DFT results

With vdW-DF3-opt2, we obtain for the Ag4 Cu1 S2(0001) surface in R$\bar{3}$m (21.3 Å film) (remark: doubtful: it includes the strain energy of another functional's geometry) a surface energy of 0.32 J/m².
With HSE06, we obtain for the In5 La1 Rh6(010) surface in Cmmm (20.4 Å film) (remark: doubtful: it includes the strain energy of another functional's geometry) a surface energy of 1.39 J/m².
Calculations on the Bi1 Na2 Rb1(110) surface in Fm$\bar{3}$m (14.1 Å film) with r2SCAN yield a surface energy of 0.34 J/m².
Calculations on the As2 Ni4 Y1(001) surface in P4$_{2}$/mnm (7.5 Å film) with LDA (remark: doubtful: it includes the strain energy of another functional's geometry) yield a surface energy of 1.90 J/m².
Calculations on the Bi1 Pt1 S1(001) surface in P2$_{1}$3 (12.6 Å film) with r²SCAN+SOC (remark: doubtful: it includes the strain energy of another functional's geometry) yield a surface energy of 0.39 J/m².
Calculations on the Ir1 Ni5 Zn6(010) surface in Cmmm (12.2 Å film) with PET-OMat-S (machine-learned potential) yield a surface energy of 1.53 J/m².
Calculations on the (101) surface of Hf5AlPb2 in I4/mcm (4.9 Å film) with PBEsol yield a surface energy of 1.54 J/m².
Calculations on the Mo4 Ta1 W2(010) surface in Cm (6.3 Å film) with r2SCAN yield a surface energy of 3.75 J/m².
Calculations on the (10-10) surface of BaRhPt2Ga4 in R-3m (4.9 Å film) with r2SCAN yield a surface energy of 1.10 J/m².
Calculations on the Nb1 Zn5 Zr4(110) surface in P4/mmm (9.5 Å film) with PBEsol yield a surface energy of 1.80 J/m².
With r²SCAN+D3(BJ)-ATM+SOC, we obtain for the Au1 Si1 Y1(11$\bar{2}$0) surface in P6$_{3}$mc (8.5 Å film) (remark: doubtful) a surface energy of 1.69 J/m².
Calculations on the N3 W1 Y1(010) surface in C2/m (7.1 Å film) with PBEsol yield a surface energy of 1.45 J/m².